Computed values

* aluminum arsenide (space group No. 216), zinc on the aluminum sublattice at the As-core 30° Shockley partial dislocation, Burgers vector 1/6⟨112⟩, line along ⟨110⟩, glide plane (111), core structure: glide set, with its core atoms paired along the line, one defect per 16.1 Å of line: DFT-r2SCAN (remark: not checked against measurements) (0/-1) transition level above the bulk valence band maximum for the defect in bulk material 0.10 eV